DFT results

Formula & Symmetry & Case & Functional & Remark & Result & lab value \\
\hline
O2 Si1 & - & (110) film, about 11 Å thick, with Se for the outermost O & r2SCAN meta-GGA & - & ionization potential 6.78 eV & - \\
α-LiGaO2 & R-3m & (11-20) surface, 7.3 Å film & HSE06@PBE & - & calculated lowest direct bandgap 4.130 eV & bulk LiGaO2 (orthorhombic, Pna21): band gap = 5.6 eV \\
ordered Mg$_{0.5}$Zn$_{0.5}$Se & No. 156 & - & DFT (PBE) & - & a-axis length 4.146 Å; c 6.789 Å & - \\
La$_{2}$Ir$_{2}$I (lanthanum iridium iodide) & No. 194 & La$_{\mathrm{Ir}}$[0] center, 30-atom cell & DFT (PBE) & doubtful: the average over energy may be far from the value at the Fermi level itself, and can even change the other way & N(E) within ~0.4 eV of E$_{F}$ 0.738 states/eV per atom & - \\
intermetallic MgBe$_{4}$Au$_{3}$ & No. 146 & - & DFT (PBE) & - & N(E) within ~0.4 eV of E$_{F}$ 0.211 states/eV per atom & - \\
Ga$_{5}$AlN$_{6}$ (gallium aluminum nitride) & No. 157 & V$_{\mathrm{Ga}}$[0] center (site 1 of 2), 36-atom cell, from the pure elements & DFT-LDA & doubtful: it includes the strain energy of another functional's geometry & formation energy E$_{f}$ 8.25 eV & - \\
Ge1 I2 La1 Y1 & No. 160 & - & DFT-LDA & doubtful: the gap is so narrow that the bands may be crossed or inverted & calculated band-gap energy 0.11 eV & - \\
Al3 S1 Se2 & - & sheet & r2SCAN meta-GGA & - & CBM depth below vacuum 3.83 eV & - \\